Computed values

## CsIrO₂ (#166)
SevenNet-l3i5 (machine-learned potential) results
bulk modulus: 116 GPa

## PdCu₂Sn₄ (#166)
HSE06 results
density of states within about 0.2 eV of the Fermi level: 0.332 states/eV per atom
shear modulus (Hill average): 28.93 GPa
Young's modulus (Hill average): 77.51 GPa
elastic constant C11: 115.8 GPa
elastic constant C12: 74.93 GPa
elastic constant C13: 53.27 GPa

## Hf₆PtAl₂ (#189), -1% biaxial strain in the (11-20) plane
r2SCAN results
remark: without LO-TO splitting
highest zone-center phonon: 326 cm-1

## MgBeGe₂As₄ (#82)
BEEF-vdW results
hole mass (harmonic mean over directions): 0.149 m_e

## Sc₃RhGa₂ (#123)
PET-OMat-S (machine-learned potential) results
remark: doubtful: it relaxed to a cell whose proportions differ from the given one's by over 8%
lowest optical phonon at the zone centre (negative if imaginary): 89.67 cm⁻¹

## MgCuO₂ (#67), -1.5% uniaxial strain along [010]
r2SCAN results
longest distance from Cu to its first shell of neighbours: 2.025 Å
mean transverse strain: 0.620 %

## Cu3S2Se (R3m)
LAK results
remark: doubtful: it includes the strain energy of another functional's geometry
formation energy: -0.29 eV/atom

## Bi2In2S5O (P1), -0.75% biaxial strain in the (010) plane
PBEsol results
lowest optical phonon at the zone centre (negative if imaginary): 43.75 cm⁻¹
mean electronic relative permittivity: 10.56
long-wavelength refractive index (mean over directions): 3.250

## Li₃BiSe₃S (#8)
BEEF-vdW results
formation energy: -0.76 eV/atom

## ordered CdS₀.₂₅Te₀.₇₅ (#12)
PBEsol results
formation energy: -0.31 eV/atom

## Co2FeSi (Fm-3m), -2.4% uniaxial strain along [001]
HSE06 results
lowest optical phonon at the zone centre (negative if imaginary): 255.3 cm⁻¹

## ordered ScTe₀.₅Se₀.₅ (#160)
SCAN results
formation energy: -1.53 eV/atom

## PoAlGaTe4 (I-4)
LDA results
calculated band gap: 1.24 eV

## CdZn₄Se₄Te (#160), +1.6% biaxial strain in the (11-20) plane
r2SCAN results
remark: doubtful: the gap is so narrow that the bands may be crossed or inverted
calculated band gap: 0.04 eV

## LaPdIn₂Si (#44)
r2SCAN results
formation energy: -0.63 eV/atom

## Nb₅In₃ (#65)
PBEsol results
elastic Debye temperature: 320.8 K

## In5N4As (I-4m2)
PET-OMAD-S (machine-learned potential) results
elastic constant C44: 42.79 GPa
Poisson's ratio (Hill average): 0.363
Vickers hardness (empirical estimate): 4.894 GPa
longitudinal speed of sound in a polycrystal: 4.764 km/s
transverse speed of sound in a polycrystal: 2.208 km/s
elastic Debye temperature: 284.6 K

## Cs₃Ag₂Br (#123), on the lattice of Cs3Ag2I
SevenNet-l3i5 (machine-learned potential) results
lowest optical phonon at the zone centre (negative if imaginary): 10.82 cm⁻¹

## TiAgGa₂ (#123)
HSE06 results
lowest optical phonon at the zone centre (negative if imaginary): 106.8 cm⁻¹

## La2PdCuGe2 (P-6m2), at 3 GPa
PBEsol results
volume: 21.2 Å³/atom

## strontium superoxide (#15)
MACE-MPA-0 (machine-learned potential) results
remark: doubtful: it relaxed to a cell whose proportions differ from the given one's by over 8%
elastic Debye temperature: 302.4 K

## MgTiPt₆ (#123)
LDA results
density of states within about 0.2 eV of the Fermi level: 0.609 states/eV per atom

## Ca₃CoC₄ (#12), +1% biaxial strain in the (100) plane
vdW-DF-cx results
density of states within about 0.2 eV of the Fermi level: 0.306 states/eV per atom
energy relative to the unstrained cell: 0.763 meV/atom
mean in-plane stress, positive in tension: 0.858 GPa

## CaBi₂SnO₆ (#146)
AM05 results
calculated band gap: 3.09 eV